Computed values

Crystal; Symmetry; Theory; Result
ScAl₇; Fm-3m; r2SCAN; "L* (CIELAB colour) 90; a* coordinate in CIELAB color space 0.00; b* 2; CIELAB chroma C* 2"
LaRu2AlC; Cmcm; r2SCAN; "Al 3p orbital occupancy per atom 2.1; centre of gravity of the occupied Al 3p states with respect to the Fermi energy -2.64 eV; C 2p orbital occupancy per atom 3.0; centre of gravity of the occupied C 2p states with respect to the Fermi energy -4.03 eV"
RbKCaH4; I4mm; r2SCAN shifted to the HSE06 gap; "long-wavelength refractive index 1.63; ε_inf 2.66; refractive index at 589 nm 1.67; Δn (long-wavelength limit) 0.006; Δn(589 nm) 0.008; constringence 20"
Ca2Mg2Zn; R-3m; r2SCAN; "plasma frequency 4.93 eV; Fermi velocity v_F (rms) 6.31 ×10⁵ m/s; product of electrical resistivity ρ and carrier mean free path λ 14.0 ×10⁻¹⁶ Ω m²; lowest Drude plasma frequency 4.13 eV; largest principal plasma frequency 6.24 eV; ρλ along the most favorable axis 8.72 ×10⁻¹⁶ Ω m²"
K₂Mo₂O₅(SeO₃)₂; Pnma; r2SCAN; "average K Bader charge 0.89 e; average Mo Bader charge 2.82 e; average Se Bader charge 2.10 e; average O Bader charge -1.06 e"
La₂Pd₅; Cccm; r2SCAN; "average La Bader charge 1.45 e; average Pd Bader charge -0.58 e"
Rb2KCuF6; I4/m; HSE06; theoretical min. direct gap 4.38 eV
Zr6Sb2As; Amm2; r2SCAN; atomic volume 21.8 Å^3/atom
sillenite Bi₁₂AlO₂₀; -; r2SCAN; DOS at E_F with SOC 0.38 per eV per atom
KAgCoCl5; C2/c; r2SCAN+U+rVV10; formation energy per atom -1.13 eV per atom
La₅In₃S; P-1; r2SCAN; "average La Bader charge 1.22 e; average In Bader charge -1.56 e; average S Bader charge -1.44 e"
LaY₂ScS₆; R3; r2SCAN+rVV10; "density of states effective mass for electrons 5.3 m₀; N_c at 300 K 3e+20 per cm³; energy distance from the lowest conduction band to the next 0.06 eV; hole eff. mass 1.9 m₀; valence-band density-of-states effective mass 2.0 m₀; effective density of states in the valence band at 300 K 6.9e+19 per cm³"
Mg6Pd5Cu; Immm; r2SCAN; "nearest-neighbour Mg–Pd distance 2.71 Å; nearest-neighbour Mg–Cu distance 2.73 Å"
Zr₂Nb₂Ru; I4/mmm; r2SCAN; "volume-normalised absorption cross-section of a small spherical particle in water over 400–700 nm 12 μm²/μm³; volume-normalised absorption cross-section of a small spherical particle in water over 700–1350 nm 4.4 μm²/μm³"
Ca₅Pb₃; P6₃/mcm; r2SCAN; "EFG V_zz (Pb) 44.8 ×10²¹ V/m²; Pb quadrupolar asymmetry parameter η_Q 0.64"
PdTi₆S₁₂; C2/m; r2SCAN; stiffness coefficient c46 -14.0 GPa
Ti₃IrPtIn₃; P-6; r2SCAN; mean atomic spin moment of titanium including its induced spin density 0.40 Bohr magnetons
Y₂Cu₄Ga₃Ge; P-4m2; r2SCAN; "volume-normalised absorption cross-section of a small spherical particle in water over 400–700 nm 22 μm²/μm³; volume-normalised absorption cross-section of a small spherical particle in water over 700–1350 nm 5.4 μm²/μm³"
HfZr₂Co₂; P4/mbm; r2SCAN; "largest spin magnetic moment in an atom-centered sphere 1.14 Bohr magnetons; mean spin-splitting energy over the uppermost 1 eV of the occupied bands 0.049 eV; average spin splitting in the lowest 1 eV of unoccupied states 0.055 eV; highest degree of spin polarisation of an electric current 5 %; energy of the lowest competing magnetic order relative to the lowest altermagnetic order 14 meV per magnetic atom"
Sc₃C₂Sb; P6₃/mmc; r2SCAN; magnetic moment per atom 0.03 μB per atom
SrCuZrS₃; Cmcm; r2SCAN; "plasma frequency 2.14 eV; Fermi velocity v_F (rms) 3.18 ×10⁵ m/s; product of electrical resistivity ρ and carrier mean free path λ 39.5 ×10⁻¹⁶ Ω m²; lowest Drude plasma frequency 0.56 eV; largest principal plasma frequency 3.41 eV; ρλ along the most favorable axis 17.0 ×10⁻¹⁶ Ω m²"
InAl₃As₄; P-43m; r2SCAN; "Pugh's ductility index (B/G) 1.78; v_l 5.40 km s⁻¹; shear sound velocity 3.06 km s⁻¹; mean acoustic wave velocity 3.41 km s⁻¹; θ_Debye 351 K; theoretical minimum κ_L 0.77 W/mK"
Ba₂Ag₃Al₅; Ibam; r2SCAN; "stiffness coefficient c11 77.2 GPa; stiffness coefficient c12 46.7 GPa; stiffness coefficient c13 43.3 GPa; stiffness coefficient c22 82.5 GPa; stiffness coefficient c23 45.1 GPa; stiffness coefficient c33 74.7 GPa"
LaY₂Ag₃; P4/mmm; r2SCAN; "stiffness coefficient c11 86.3 GPa; stiffness coefficient c12 55.0 GPa; stiffness coefficient c13 53.9 GPa; stiffness coefficient c33 93.4 GPa; stiffness coefficient c44 28.0 GPa; stiffness coefficient c66 33.5 GPa"
La₂PdGe; P2₁/m; r2SCAN; "stiffness coefficient c11 86.9 GPa; stiffness coefficient c12 44.7 GPa; stiffness coefficient c13 52.6 GPa; stiffness coefficient c22 97.7 GPa; stiffness coefficient c23 57.2 GPa; stiffness coefficient c33 97.4 GPa"
Hf2Cu2Ga3; C2/m; r2SCAN; "imaginary part of the interband dielectric function at 3 eV 16; imaginary part of the interband dielectric function at 5 eV 11"
La₁₅In₄Ga; P4/mmm; r2SCAN; "nearest-neighbour La–Ga distance 3.49 Å; first-neighbor distance r(La–La) 3.49 Å; nearest-neighbour La–In distance 3.57 Å"
Ni₄Zn; R-3m; r2SCAN; "L* (CIELAB colour) 86; a* coordinate in CIELAB color space -1; b* 3; CIELAB chroma C* 3"
AgMgPuCl₆; P-31c; r2SCAN+U; chlorine 3p band centre (filled states only, valence band top at zero) -2.96 eV
Ti₄IrAu; P4/mmm; r2SCAN; bulk modulus 165 GPa
Ta3NiB3; Cmcm; r2SCAN; mean imaginary dielectric constant ε₂ due to interband transitions at wavelengths of 800 to 2500 nm 33
NbS3-I; P-1; r2SCAN+rVV10; "effective mass of holes at 32° to the ac-plane normal 1.4 m₀; m_h at 32° to the (001) plane normal 1.6 m₀; hole effective mass m_h* at 2° from [100] 10 m₀"